First-principles data

## CsKTi$_{2}$Br$_{8}$ (P-1, no. 2)
r²SCAN+U+rVV10 results
electron mass (at 19° from a): 17 m_e
electron mass (at 22° from [111]): 30 m_e

## La$_{2}$Pd$_{3}$AlGe$_{4}$ (P-4m2, no. 115)
r2SCAN meta-GGA results
density: 7.74 g/cm³

## Ca$_{4}$Al$_{2}$N (I4$_{1}$/amd, no. 141)
r2SCAN meta-GGA results
formation energy: -0.57 eV per atom

## SrIn4Ga (Cmcm)
r2SCAN meta-GGA results
mean Bader basin volume (Sr): 21.1 Å³
mean Bader basin volume (In): 29.0 Å³
mean Bader basin volume (Ga): 23.2 Å³